We ran r2SCAN+rVV10 on the reaction O-H* + Ti(NMe2)4 → O-Ti(NMe2)3* + HNMe2 (first ligand exchange) on hydroxylated MgO(111), with 13.1 bridging OH per nm² (cell area 0.91 nm²) (remark: this method missed its lab check on barriers; a higher saddle may lie on the way; crowded by its periodic images) and found that its activation barrier (from the adsorbed state) is 0.85 eV, its transition-state energy (relative to the separated reactants) is 0.00 eV, its reverse barrier (from the adsorbed products) is 1.21 eV and its overall barrier (largest rise from any state to a later one, desorption included) is 0.85 eV.

When gaseous Ru(EtCp)Me(CO)2 (name: dicarbonyl(ethylcyclopentadienyl)(methyl)ruthenium) is calculated with binary-encounter-Bethe (BEB) theory on G0W0 levels//ωB97X-D3(BJ) (remark: not checked against measurements), the total electron-impact ionization cross section at 70 eV is 33.2 Å², the total electron-impact ionization cross section at 100 eV is 32.5 Å², the total electron-impact ionization cross section at 200 eV is 26.2 Å², the total electron-impact ionization cross section at 500 eV is 15.5 Å² and the total electron-impact ionization cross section at 1000 eV is 9.47 Å².